1. TaMoSe2Te2 in P3m1, +2.4% biaxial strain in the (0001) plane, other dimensions held: rev-vdW-DF2 (remark: doubtful) energy relative to the unstrained cell 13.71 meV/atom
2. NbZrHf2O8 in Pmm2, (010) in-plane biaxial strain of -2.4%: LDA energy relative to the unstrained cell 15.09 meV/atom, mean in-plane stress, positive in tension -9.820 GPa
3. WMoSe4 in Pmma, +3% biaxial strain in the (100) plane, other dimensions held: GFN1-xTB (tight binding) energy relative to the unstrained cell 18.57 meV/atom, mean in-plane stress, positive in tension 4.836 GPa
4. CuCo2Ru in C2/m, ε_[010] = +1.2%, uniaxial: SevenNet-0 (machine-learned potential) (remark: not the ground state) energy relative to the unstrained cell 0.636 meV/atom, uniaxial stress, positive in tension 1.418 GPa
5. wurtzite zinc(II) sulfide, (0001) in-plane biaxial strain of -1%: PET-OMat-S (machine-learned potential) energy relative to the unstrained cell 1.920 meV/atom, mean in-plane stress, positive in tension -1.508 GPa
6. Cd2SO in P4/mmm, (110) in-plane biaxial strain of +0.5%: PBE energy relative to the unstrained cell 0.443 meV/atom, mean in-plane stress, positive in tension 0.786 GPa
7. PbBa in Cmcm, (001) in-plane biaxial strain of -1.6%: PBEsol energy relative to the unstrained cell 3.736 meV/atom, mean in-plane stress, positive in tension -0.956 GPa
8. MnLaSi2 in Cmcm, (010) in-plane biaxial strain of -2%: MACE-MPA-0 (machine-learned potential) energy relative to the unstrained cell 7.720 meV/atom, mean in-plane stress, positive in tension -3.336 GPa
9. ordered In0.125Ga0.125Al0.75N in Pm, ε_[010] = -1.2%, uniaxial: PET-MAD-S 1.6 (machine-learned potential) energy relative to the unstrained cell 1.578 meV/atom, uniaxial stress, positive in tension -3.774 GPa
10. CaFCl in P6_3/mmc, (11-20) in-plane biaxial strain of +2%: PBE+D3(BJ) energy relative to the unstrained cell 2.967 meV/atom, mean in-plane stress, positive in tension 1.215 GPa
11. hcp Ag in P63/mmc, -1.2% biaxial strain in the (0001) plane: PET-OMAD-S (machine-learned potential) energy relative to the unstrained cell 3.714 meV/atom, mean in-plane stress, positive in tension -3.039 GPa
12. AlV2 in P4_2/mnm, under biaxial strain of -3.6% in the (001) plane, other dimensions fixed: PET-OMat-S (machine-learned potential) energy relative to the unstrained cell 43.91 meV/atom, mean in-plane stress, positive in tension -15.17 GPa
13. zinc-blende silicon carbide, under biaxial strain of +2% in the (001) plane, other dimensions fixed: MS2 energy relative to the unstrained cell 12.95 meV/atom, mean in-plane stress, positive in tension 10.21 GPa
14. MgCaCl4 in C2/m, ε_[010] = +1%, uniaxial: r²SCAN0 (remark: doubtful: it includes the strain energy of another functional's geometry) energy relative to the unstrained cell 0.044 meV/atom
15. Ge4Si3C in Cm, under biaxial strain of -3.6% in the (001) plane, other dimensions fixed: PET-MAD-S 1.6 (machine-learned potential) energy relative to the unstrained cell 35.29 meV/atom, mean in-plane stress, positive in tension -9.140 GPa
16. beryllia in P4_2/mnm, under biaxial strain of +2% in the (001) plane, other dimensions fixed: PET-OMat-S (machine-learned potential) energy relative to the unstrained cell 8.196 meV/atom, mean in-plane stress, positive in tension 8.661 GPa